DFT results

r2SCAN with HSE06 band edges predicts that ReO3 on 4H-SiC(000-1) (remark: this method failed its lab check) has a Schottky barrier to the conduction band of 0.30 eV and a Schottky barrier to the valence band of 2.84 eV.
r2SCAN+rVV10 with HSE06 band edges predicts that the PbTiO3(100) [Pm-3m]/GeTe(100) [Fm-3m] interface has a VBO (film − the substrate) of -2.07 eV and a CBO (film − the substrate) of 0.36 eV.
r2SCAN predicts that ScSi on a 6H-SiC(0001) substrate has an interface energy E_int of 2.02 J m⁻².
r2SCAN+rVV10 gives an Ag(001)/SrMoO3(110) (cubic perovskite type) stack an interfacial cleavage energy of 1.07 J m⁻², a work of adhesion (limited to the metal's work of cohesion) of 1.07 J m⁻², a θc of 100 ° and an interfacial distance of 2.02 Å.
HSE06 with spin–orbit coupling gives Mg0.0625Zn0.9375O/Mg0.375Zn0.625O on ZnO(0001) (remark: this method failed a lab check: barrier for holes) a VBO (first layer − the second layer) of 0.308 eV.
r2SCAN+rVV10 with HSE06 band edges predicts that the InGaSb2(100) [P-4m2] [zincblende (110)]/AgCu2PS4(010) [Pmn21] interface has a VBO (film − the substrate) of 1.34 eV and a CBO (film − the substrate) of -1.05 eV.
r2SCAN predicts that a FeHf/a-HfO2 stack (remark: a learned potential made the glass) has an electrode work function (WF) after interface cleavage of 3.576 eV and a work of separation W_sep without relaxation of 3.547 J m⁻².
r2SCAN with HSE06 band edges predicts that PdCu3 on a c-BN(001) substrate (remark: this method failed its lab check) has a Schottky barrier to the conduction band of 3.82 eV and a Schottky barrier to the valence band of 1.96 eV.
r2SCAN+rVV10 with HSE06 band edges predicts that the ZnSnP2(110) [I-42d]/Ba3V2O8(01-12) [R-3m] interface has a VBO (film − the substrate) of 3.16 eV and a CBO (film − the substrate) of -0.46 eV.
r2SCAN gives Lu3Si5 on a BAs(001) substrate an interface energy E_int of 0.28 J m⁻².
r2SCAN gives crystalline NbTaN2 on amorphous Al2O3 with 2 O/nm² between them (remark: a learned potential made the glass; this method failed its lab check) a gate electrode EWF of 4.397 eV.
r2SCAN+rVV10 predicts that monolayer MoTe2 on Ir(100) has an ideal work of separation (unrelaxed) of 1.778 J m⁻², an interlayer distance of 2.439 Å, a contact work function of 5.752 eV and a vacuum level shift on adding the 2D layer of -1.378 eV.
r2SCAN+rVV10 with HSE06 band edges predicts that monolayer Mo0.5W0.5S2 stacked on monolayer WTeS (remark: this method failed a lab check: barrier for holes) has a VBO (bottom layer − the top layer) of 0.046 eV.
r2SCAN+rVV10 gives AlF3(10-14) [R-3c]/TiAl(101) [P4/mmm] (remark: this method missed its lab check) an out-of-plane ε∞ of the film of 1.98.
r2SCAN+rVV10 gives MgSc2S4(110) [Fd-3m]/CdSe(110) [F-43m] a work of separation (WoS) of 0.61 J m⁻², a minimum interfacial distance of 2.57 Å and an interface dipole (ID) of -0.14 eV.
dielectric-dependent PBE0 predicts that amorphous Al0.7Si0.3O0.66N0.66 on GaN (remark: a learned potential made the glass) has a theoretical insulator bandgap Eg of 5.373 eV.
r2SCAN predicts that AuCu3 on SiGe(001) has an interface energy E_int of 0.71 J m⁻².
r2SCAN+rVV10 with HSE06 band edges gives Rh(001) on TiO2(101) (rutile structure) a Schottky barrier to the conduction band of 1.02 eV. As measured, Rh on TiO2 (rutile) has a Schottky barrier for electrons of 0 eV (n-type, in hydrogen atmosphere).
a dielectric-dependent hybrid with spin–orbit coupling predicts that BiAl0.25Sc0.75O3/K0.5Na0.5NbO3 on PrScO3(001) has a VBO (first layer − the second layer) of 0.486 eV, a theoretical Eg(first layer) of 3.201 eV and a theoretical Eg(second layer) of 2.875 eV.
r2SCAN+rVV10 with HSE06 band edges predicts that the Li3As(10-10) [P63/mmc]/GeSe(100) [Pnma] interface has a VBO (film − the substrate) of 0.19 eV and a CBO (film − the substrate) of -0.06 eV.
r2SCAN+rVV10 with HSE06 band edges gives monolayer HfS2 stacked on monolayer MoTe2 a CBO (top layer − the bottom layer) of -1.045 eV.
r2SCAN+rVV10 with HSE06 band edges predicts that the AlAs(110) [F-43m]/Ge(110) [Fd-3m] interface has a VBO (film − the substrate) of -1.29 eV and a CBO (film − the substrate) of 0.02 eV. When the interface of Ge with AlAs is measured, the valence band offset is 0.95 eV (Ge's edge is the higher) and the conduction band offset is 0.55 eV (AlAs's edge is the higher, 300 K).
r2SCAN+rVV10 predicts that BeS(100) [F-43m]/Ca2V2O7(100) [P-1] has a work of separation (WoS) of 1.21 J m⁻², a minimum interfacial distance of 1.56 Å and an interface dipole (ID) of 1.08 eV.
r2SCAN gives a CdTa/a-HfO2 stack (remark: a learned potential made the glass; this method failed a lab check: effective work function on HfO₂) a gate electrode EWF of 3.666 eV.
r2SCAN+rVV10 with HSE06 band edges predicts that the SrSe(100) [Fm-3m]/HfZrO4(001) [P21] [ferroelectric hafnia (100)] interface has a VBO (film − the substrate) of 2.42 eV and a CBO (film − the substrate) of -0.36 eV.
r2SCAN predicts that Ge segregated at the SiO2/Si(001) interface on the Si site, graded interface model (areal density 1.69 × 10¹⁴ cm⁻²) (remark: an idealized interface; this method failed its lab check) has an interfacial segregation energy (Si bulk reference) of -0.07 eV and a dopant-induced potential step at the SiO2/Si interface (positive when SiO2 bands rise relative to Si) of -0.06 eV.
r2SCAN+rVV10 predicts that Cmc21 Zn2PN3(100) on P4/mmm Ca3BN3(110) has a work of separation (WoS) of 1.61 J m⁻², a minimum interfacial distance of 2.04 Å and an interface dipole (ID) of 1.99 eV.
r2SCAN+rVV10 with dielectric-dependent hybrid r2SCAN band edges predicts that the CuInTe2(110) [I-42d]/AgAlTe2(110) [I-42d] interface, coincidence cell 3 (remark: this method missed its lab check) has a VBO (film − the substrate) of 0.65 eV and a CBO (film − the substrate) of -0.86 eV.
r2SCAN+rVV10 with HSE06 band edges gives the LiCl(100) [Fm-3m]/CuGaS2(110) [I-42d] interface a VBO (film − the substrate) of -2.69 eV and a CBO (film − the substrate) of 3.02 eV.
r2SCAN+rVV10 predicts that I4/mmm Mn2Au(001) on P4/nmm WO3(001) (remark: this method failed a lab check: work of separation) has a work of separation (WoS) of 1.84 J m⁻².
r2SCAN+rVV10 gives TmIn3(110) [Pm-3m]/Sr2B2O5(001) [P21/c] (remark: this method failed a lab check: work of separation) a work of separation (WoS) of 0.95 J m⁻².
r2SCAN with hybrid band edges gives a-Hf0.7Ga0.3O1.13N0.48 on top of GaN (remark: a learned potential made the glass) a VBO (semiconductor − the insulator) of 0.161 eV.